Computed values

compound  symmetry  functional  Debye temperature Θ_D from the average sound velocity [K]
C₄GeHfZr₂  P3m1, trigonal  PBEsol  366.0
BeSTe₃Zn₃  R3m, rhombohedral  PBEsol  268.6
SbSc₃Te₂  Immm, orthorhombic  PBEsol  284.4
BaMgO₂  Pnma, orthorhombic  PET-OMat-S (machine-learned potential)  362.4
NaAgCdSiO4  I-4  PBEsol  279.9
CuGa3P2Se2  P-4m2  PBEsol  341.3
AsClI₂Mg₃  Pm, monoclinic  PBEsol  155.2
BaCuSn₂  R-3m, rhombohedral  PBEsol  221.2
CdCuZr  P-6m2, hexagonal  PBEsol  296.9
PbFCl-type lanthanum fluoride selenide  P4/nmm, tetragonal  PBEsol  311.5
La2SiO5  I41/amd  PBEsol  428.0
InNbS₄  P2/c, monoclinic  MACE-MPA-0+D3(BJ) (machine-learned potential)  304.8
Ga2AlN2As  Cm  PET-OMAD-S (machine-learned potential)  490.1
RbKAuSb  P21/m  BEEF-vdW  118.2
Ga₅P₄Sb  Imm2, orthorhombic  PET-MAD-S 1.6 (machine-learned potential)  371.9
AlCo₃W₂  Cmmm, orthorhombic  PBEsol  438.2